Simulation summary

[MS-PBEl] PtRh2Y3 (P4/mmm) (remark: doubtful): N(E) within ~0.2 eV of E_F = 0.414 states/eV per atom
[MVS] CuNpSbO (P4/nmm): N(E) within ~0.2 eV of E_F = 0.434 states/eV per atom, spin polarisation in the vicinity of the Fermi level = 59.54 %, highest spin moment of any atom = 3.556 μB
[DFT-r2SCAN] Li7Pt (Fm-3m), (001)-plane biaxial strain: +2% (remark: doubtful: the k-mesh, or the interpolation on it, may be too coarse): N(E) within ~0.2 eV of E_F = 0.334 states/eV per atom
[SCAN+rVV10] TaCo (P4/nmm), on the lattice of TaRh: N(E) within ~0.2 eV of E_F = 0.702 states/eV per atom, average electron speed at the Fermi level = 3.118 10⁵ m/s, spin polarisation in the vicinity of the Fermi level = -43.62 %, highest spin moment of any atom = 1.635 μB
[r2SCAN+rVV10] TaPdF6 (Fm-3m): N(E) within ~0.2 eV of E_F = 1.080 states/eV per atom
[DFT-PBEsol] Ag5Co4Nb (P4/mmm): N(E) within ~0.2 eV of E_F = 1.103 states/eV per atom, spin polarisation in the vicinity of the Fermi level = -65.48 %, highest spin moment of any atom = 1.773 μB
[AM05] RuAl4Ni5 (P3m1), on the lattice of RuCo4Ni5: N(E) within ~0.2 eV of E_F = 0.998 states/eV per atom, spin polarisation in the vicinity of the Fermi level = -40.64 %, highest spin moment of any atom = 0.557 μB
[DFT-r2SCAN] AlCu2Eu (R-3m): N(E) within ~0.2 eV of E_F = 0.851 states/eV per atom, average electron speed at the Fermi level = 3.497 10⁵ m/s, spin polarisation in the vicinity of the Fermi level = 52.52 %, polycrystalline shear modulus in the Voigt-Reuss-Hill approximation = 31.13 GPa, Hill Young's modulus E_H = 79.61 GPa, elastic modulus C11 = 148.5 GPa
[DFT-HSE06] ordered Mg0.5Zn0.5TaPt2 (R-3m), fixed MgHf2Pt4Zn cell (remark: doubtful: a control may not isolate what it is meant to, or may not be quite as described): N(E) within ~0.2 eV of E_F = 0.432 states/eV per atom
[DFT (LDA)] Cr2B (I4/mcm), (001)-plane biaxial strain: -2%: N(E) within ~0.2 eV of E_F = 0.841 states/eV per atom
[AM05] ordered Ta0.5Nb0.5As (P3m1): N(E) within ~0.2 eV of E_F = 1.278 states/eV per atom
[DFT-r2SCAN] Ni2Rh5Re (I4/mmm), 4 GPa: N(E) within ~0.2 eV of E_F = 1.007 states/eV per atom, spin polarisation in the vicinity of the Fermi level = -21.26 %, highest spin moment of any atom = 0.674 μB
[vdW-DF-cx] AuNb2C (P63/mmc), (11-20)-plane biaxial strain: +1%: N(E) within ~0.2 eV of E_F = 0.536 states/eV per atom
[DFT-PBEsol] VNb6 (C2/m): N(E) within ~0.2 eV of E_F = 1.547 states/eV per atom
[DFT-HSE06] Ti3Te4 (C2/m), 4.5 GPa: N(E) within ~0.2 eV of E_F = 0.307 states/eV per atom
[PBEsol+D3(BJ)] In2Ca6O (Fm-3m), (110)-plane biaxial strain: -1%: N(E) within ~0.2 eV of E_F = 1.061 states/eV per atom
[DFT-r2SCAN] Mg3Cu4Sn (I4/mmm), on the lattice of Mg3Cu4Al: N(E) within ~0.2 eV of E_F = 0.235 states/eV per atom
[MS1] Sr2CuPd3P4 (P-4m2), -1.5% biaxial strain in the (001) plane (remark: doubtful): N(E) within ~0.2 eV of E_F = 0.328 states/eV per atom
[DFT-HSE06] AlCdPdHf (F-43m): N(E) within ~0.2 eV of E_F = 0.303 states/eV per atom, average electron speed at the Fermi level = 7.888 10⁵ m/s, polycrystalline shear modulus in the Voigt-Reuss-Hill approximation = 22.61 GPa, Hill Young's modulus E_H = 64.11 GPa, elastic modulus C11 = 138.9 GPa, elastic modulus C12 = 124.9 GPa
[DFT-PBEsol] MgBiSeS (R3m): N(E) within ~0.2 eV of E_F = 0.336 states/eV per atom, average electron speed at the Fermi level = 5.945 10⁵ m/s
[SOGGA11] C15 Ru2Np: N(E) within ~0.2 eV of E_F = 2.380 states/eV per atom, spin polarisation in the vicinity of the Fermi level = 42.40 %, highest spin moment of any atom = 2.925 μB
[DFT-PBEsol] V3NbNi2 (P4/mmm): N(E) within ~0.2 eV of E_F = 1.410 states/eV per atom, polycrystalline shear modulus in the Voigt-Reuss-Hill approximation = 38.61 GPa, Hill Young's modulus E_H = 108.9 GPa, elastic modulus C11 = 239.7 GPa, elastic modulus C12 = 225.3 GPa, elastic modulus C13 = 141.6 GPa
[MS1] AlMo4 (I4/m): N(E) within ~0.2 eV of E_F = 0.546 states/eV per atom
[r2SCAN-L] Mg4Pt2GaSn (P-6m2), +1% uniaxial strain along [1-100], other dimensions held: N(E) within ~0.2 eV of E_F = 0.183 states/eV per atom